DFT results

In-Ga-Zn oxide (amorphous, 4:1:1 metal atomic ratio), In atom (bonded to 6 O at 2.10 to 2.20 Å), pristine, quenched model 5 by LAK on r2SCAN geometries (remark: such values missed their lab check, which had only other elements; a learned potential made the glass) → quadrupole coupling constant C_Q of ¹¹⁵In 113 MHz
O vacancy near the a-SiO$_2$/monolayer-MoS$_2$ interface, 2.5 Å into the amorphous SiO2 from interface 1, total charge 0, reaction: Si-Si + NH3 → Si-NH2 + H-Si by r2SCAN+rVV10 + harmonic transition-state theory (remark: one path at one site in one model; only H's modes are counted, with one too many at the saddle; no tunnelling; not checked against measurements) → deuterium kinetic isotope effect (k$_H$/k$_D$) on the forward rate constant at 125 °C 1.0, deuterium kinetic isotope effect (k$_H$/k$_D$) on the forward rate constant at 400 °C 1.0, reverse H/D kinetic isotope effect at 125 °C 0.5, reverse H/D kinetic isotope effect at 400 °C 0.7
gas-phase ion-pair formation e⁻ + SbH(iPr)2 → SbH(iPr)⁻ + iPr⁺ + e⁻ by ωB97M-V//ωB97X-D3(BJ) (remark: not checked against measurements) → 0 K thermochemical threshold energy 8.23 eV
HfO$_2$ [No. 29], lanthanum on the hafnium site, charge state +1, total spin 1, approximate point group C1 by DD-PBE0 on HSE06 geometries (remark: a lower, rearranged state exists; the defect's images may have set the spin's place; the electron may be partly the host's own) → integrated spin density summed over all Hf sites -0.06 electrons, integrated spin density summed over all La sites 0.04 electrons, integrated spin density summed over all O sites 2.02 electrons
bare Ta(110) surface, surface Ta atom (bonded to H and 10 Ta, and to P of the adsorbate; 0.1 Å above the adsorbate-free surface's top heavy atom; Ta-Ta 2.78 to 3.55 Å, Ta-adsorbate P 2.43 Å; one of 2 alike) beside reacted PH3 (split into P (on Ta) and 3 × H (on Ta)), adsorbate coverage of 0.81 per nm² by PBEsol ΔSCF on r2SCAN+rVV10 geometries (remark: its lab check passed, but had no case like this; other products may be lower) → E$_B$(Ta 4f7/2) (E$_F$ = 0, calibrated to one experimental line) 21.90 eV, XPS chemical shift of Ta 4f7/2 from the substrate component 0.33 eV
adsorbate-free Si(001)-(2 × 1), reaction H2O(g) → OH* + H* (dissociative adsorption) at facing atoms of two dimer rows (bare Si and bare Si), simulation box cross-sectional area: 2.36 nm2 by transition-state theory on HSE06-D3(BJ)//r2SCAN+rVV10 (remark: r2SCAN+rVV10 missed its lab check on barriers; a state with two lone dangling bonds may have a lower, spin-polarized form) → log_10 k(800 °C) for barrier crossing by the adsorbed reactant (k in s⁻¹) 9.1, log_10 k(1000 °C) for barrier crossing by the adsorbed reactant (k in s⁻¹) 9.7
rock-salt PbSe [Fm-3m], interstitial Ar by DD-RSH-CAM (remark: a lower state may be missing; this method missed its lab check) → only thermodynamically stable charge state 0.00 e
clean copper (110) surface, ordered monolayer of the phosphonic acid C10H6F17O3P (R-PO(OH)2 → RPO3H* + ½ H2, R = 1H,1H,2H,2H-perfluorodecyl), molecular coverage 3.72 nm⁻², 2 per periodic cell by rev-vdW-DF2 (remark: this kind of calculation missed its lab check) → height of the monolayer's topmost atom above that of the uncoated surface, excluding hydrogen atoms 15.6 Å
H-passivated diamond(111) with a single H on each top-layer C, band of the umbrella of CH3 bonded to N (mixed with the antisymmetric deformation of CH3 bonded to N; 6 modes per cell) at the reacting site after the step C-H* + Hf(NMe2)4 → C-Hf(NMe2)3* + HNMe2, computational cell 0.9 nm² in area by r2SCAN+rVV10 (remark: the product may have lower forms) → mean harmonic wavenumber weighted by IR intensity 1440 cm-1, ω$_{harm}$ (D in place of H) 1090 cm-1
zinc-blende GaAs [No. 216], boron on the gallium site next to an arsenic-on-gallium antisite defect, charge 0, Cs symmetry, local vibrational mode: the 2nd highest of 3 by r²SCAN → harmonic vibrational frequency 500 cm-1, harmonic frequency calculated in the 64-atom host supercell with one k-point 511 cm-1, harmonic wavenumber ν̃ after ¹¹B → ¹⁰B isotope substitution of the defect boron atom 522 cm-1
near-interface dangling-bond defect on a Si atom bonded to three O atoms, in SiO$_2$ on the polar (0001)/(000-1) surfaces of 4H-SiC, 4.6 Å into the amorphous SiO2 from interface 1, the Si face, (0001), of 4H-SiC against SiO2, total charge 0, reaction: Si• + H2S → Si-SH + H by HISS (remark: one path at one site in one model; an end point may not be fully relaxed; not checked against measurements) → transition-state energy relative to the isolated neutral dangling bond and gas-phase H$_2$S 0.60 eV, final-state energy relative to the isolated neutral dangling bond and gas-phase H$_2$S 0.44 eV
the transition state of the gas-phase ligand exchange Al(CH3)2Cl + SiH(CH3)3 → AlH(CH3)2 + SiCl(CH3)3, singlet path by ωB97X-D3(BJ) → imaginary frequency magnitude 163 cm-1, Al–Si bond length (additional bond between the reactants) 2.97 Å, Al–Si Mayer BO (additional inter-reactant bond) 0.16, Hirshfeld partial charge summed over the first reactant's atoms -0.05 e
amorphous Si$_2$N$_2$O with NH$_2$, OH and NH surface densities of 1.7, 3.4 and 3.4 nm⁻², respectively, etch step (*NH)(*O)SiF2 + HF(g) + HF(g) → (*NH)SiF3 + *OH + HF(g) (HF breaking the Si-O back bond, with a second HF as the proton's relay; once the site has reacted with 1 HF), at the Si whose 1.62 Å bond ruptures, initially bound to F at 1.58 and 1.60 Å, O at 1.62 Å and N at 1.68 Å, lateral cell area 1.18 nm² by HSE06-D3(BJ)//r2SCAN+rVV10 (remark: not checked against measurements; its edge-sharing tetrahedra may be unusually reactive; one patch of a glass that a learned potential made; one site of one small amorphous model; the surface is metastable, as it has a lower form) → reaction energy from separated reactants to separated products -0.35 eV, reaction energy before product desorption (relative to isolated reactants) -0.97 eV
a-Ta$_2$O$_5$ surface, OH coverage 4.7 nm⁻², reaction O-H* + O-Zr(C5H5)(NMe2)2* → (O)2Zr(C5H5)(NMe2)* + HNMe2 (later ligand exchange; following O-H* + ZrCp(NMe2)3 → O-Zr(C5H5)(NMe2)2* + HNMe2; the grafted Zr is bonded to one O of the surface; one surface proton has also moved), slab model with a 1.27 nm² lateral cell by r2SCAN+rVV10 (remark: one patch of a glass that a learned potential made; the saddle covers only a later part of the step; the saddle may be that of another motion; the starting surface has a lower form) → zero point energy correction to the activation barrier from the path's start 0.00 eV
initially bare rutile SnO2(110), after replacing 4.7 O per nm² by 2 F each, 1.29 nm² cell by r2SCAN+rVV10 (remark: from a provisional projection; sensitive to the slab's thickness) → mean ICOHP per F-Sn bond, added F with 1 Sn neighbors -6.09 eV, ICOBI-derived mean bond order of F–Sn bonds formed by added F having 1 Sn in the first coordination shell 0.60
reaction (Cp)* → CHCHCHCHCH* on Si-terminated Mo5Si3(110) by RPBE//rev-vdW-DF2 (remark: not checked against measurements) → surface reaction energy ΔE, each adsorbate in its own cell 0.00 eV